A surface Ru atom (bonded to 9 Ru, and to C and W of the adsorbate; level with the adsorbate-free surface's top heavy atom; one of 2 alike) beside the adsorbed product of the step W(CO)6 → W(CO)5* + CO* on Ru(0001) (clean surface) (at a coverage of 0.99/nm²) was studied in RPBE ΔSCF on r²SCAN+rVV10 geometries (remark: its lab check passed, but had no case like this; the product may have lower forms), where its Ru 3d5/2 core-level binding energy (CLBE, Fermi-level reference, aligned to one measured peak) equals 279.72 eV and its Ru 3d5/2 binding energy shift relative to the substrate peak equals -0.27 eV.